- cubic Cu4OS (space group P-43m), (110) facet, 6.4 Å thick film: MACE-MPA-0 (machine-learned potential) specific surface energy 0.52 J m⁻²
- TiS2 (space group P-3m1), sheet, 3 layers: RPBE (remark: doubtful) N(E) within ~0.2 eV of E_F 0.142 states/eV per atom